Computed values

compound & space group & system & method & result \\
\hline
GeSiO4 & Cmmm, orthorhombic & neutral Ge-on-Si antisite, cell size N_atoms = 24 & PBE0 & calculated largest spacing between adjacent energy levels near the Fermi level 5.778 eV; calculated E_LUMO − E_HOMO 5.778 eV \\
magnesium cadmium selenide (MgCd4Se5) & Cm, monoclinic & neutral Mg-on-Cd antisite (site 3 of 4), cell size N_atoms = 30 & PBE & average outward displacement of the defect's nearest neighbors -0.073 angstrom; maximum atomic displacement in the host lattice 0.080 angstrom \\
AlB2-type YB2 & P6/mmm & - & rev-vdW-DF2 & DOS near EF (about ±0.4 eV) 0.334 states/eV per atom \\
RuCoGeSi & P2_1, monoclinic & - & PBEsol & a-axis lattice constant 4.621 angstrom; b 4.678 angstrom; lattice parameter c 4.648 angstrom; ρ_calc 8.620 g/cm^3; average nearest-neighbor distance 2.346 angstrom; lattice angle β of the conventional cell 90.98 deg \\